Computed values

Within r²SCAN, vanadium replacing Si in β-Si3N4 in P6_3/m (q = +1) (remark: such values missed their lab check; the frozen core may make Si's shifts 10 to 20% too large) is found to have an initial-state Si 2p binding-energy shift from the perfect crystal (mean over 2 atoms 3.0 Å from the defect's centre, the lower in value of 2 sorts there) of 0.55 eV, an initial-state Si 2p binding-energy shift from the perfect crystal (one atom 3.0 Å from the defect's centre, the higher in value of 2 sorts there) of 0.62 eV, an initial-state Si 2p binding-energy shift from the perfect crystal (one atom 3.1 Å from the defect's centre, the lower in value of 2 sorts there) of 0.55 eV and an initial-state Si 2p binding-energy shift from the perfect crystal (mean over 4 atoms 3.1 Å from the defect's centre, the higher in value of 2 sorts there) of 0.63 eV. Within r²SCAN, the Cl_i–S_Si center in diamond cubic Si in Fd-3m (q = +1) (remark: such values missed their lab check; one k-point can split like atoms by about 0.3 eV; the frozen core may make Si's shifts 10 to 20% too large) is found to have an initial-state Si 2p binding-energy shift from the perfect crystal (mean over 2 atoms 3.9 Å from the defect's centre, the higher in value of 2 sorts there) of 0.46 eV, an initial-state Si 2p binding-energy shift from the perfect crystal (one atom 4.0 Å from the defect's centre) of 0.21 eV, an initial-state Si 2p binding-energy shift from the perfect crystal (mean over 3 atoms 4.2 Å from the defect's centre) of 0.15 eV, an initial-state Si 2p binding-energy shift from the perfect crystal (one atom 4.4 Å from the defect's centre) of 0.24 eV and an initial-state Si 2p binding-energy shift from the perfect crystal (mean over 2 atoms 4.5 Å from the defect's centre) of 0.24 eV. The C_i defect in 4H-SiC (4H polytype, +2 charge state, C site with 4 Si neighbors at 1.89 Å) was studied in r²SCAN (remark: such values missed their lab check; the frozen core may make Si's shifts 10 to 20% too large), where its initial-state Si 2p binding-energy shift from the perfect crystal (mean over 2 atoms 1.9 Å from the defect's centre) equals 1.27 eV, its initial-state Si 2p binding-energy shift from the perfect crystal (mean over 2 atoms 2.6 Å from the defect's centre) equals 1.23 eV and its initial-state Si 2p binding-energy shift from the perfect crystal (mean over 2 atoms 3.1 Å from the defect's centre) equals 0.74 eV. Within r²SCAN, the Va_O–Mg_Si center in quartz (SiO2) in P3_221 (q = -2) (remark: such values missed their lab check; the frozen core may make Si's shifts 10 to 20% too large) is found to have an initial-state Si 2p binding-energy shift from the perfect crystal (one atom 2.0 Å from the defect's centre) of -3.17 eV, an initial-state Si 2p binding-energy shift from the perfect crystal (one atom 3.3 Å from the defect's centre) of -2.55 eV, an initial-state Si 2p binding-energy shift from the perfect crystal (one atom 3.6 Å from the defect's centre, the lower in value of 2 sorts there) of -2.55 eV, an initial-state Si 2p binding-energy shift from the perfect crystal (one atom 3.6 Å from the defect's centre, the higher in value of 2 sorts there) of -2.46 eV and an initial-state Si 2p binding-energy shift from the perfect crystal (one atom 4.1 Å from the defect's centre) of -1.47 eV.